DFT results

compound, method, remark, result
Sc0.8Al0.2O1.5/GaN insulator-semiconductor interface, r2SCAN with hybrid band edges, a learned potential made the glass; this method failed a lab check: barrier for electrons, ΔEc (Sc0.8Al0.2O1.5 relative to GaN) 1.942 eV
Si0.9Tm0.1O1.95/4H-SiC insulator-semiconductor interface, dielectric-dependent PBE0, a learned potential made the glass; 4f levels left out, computed band-gap energy of the gate insulator 8.931 eV